DFT results

Mg1 Rh1 Sc1 (space group I4mm) was studied in DFT (LDA) (remark: doubtful), where its density of states within about 0.2 eV of the Fermi level equals 0.292 states/eV per atom and its mean Fermi velocity equals 2.675 10⁵ m/s.
ordered Mg₀.₅Cd₀.₅Te (space group Pm) was studied in DFT-PBEsol (remark: doubtful), where its mean electronic relative permittivity equals 6.803 and its long-wavelength refractive index (mean over directions) equals 2.608.